We ran r²SCAN+rVV10 on AlN(10-10), with one OH on each top Al and one H on each top N, after adsorbing 2.2 HCl per nm² (0.93 nm² cell) (remark: a rebuilt layer, which a real surface needn't reach; from a provisional projection; the starting surface has a lower form) and found that its mean Cl-Al ICOHP (added Cl bonded to 1 Al) is -6.76 eV and its mean Cl-Al bond order ICOBI (added Cl bonded to 1 Al) is 0.80.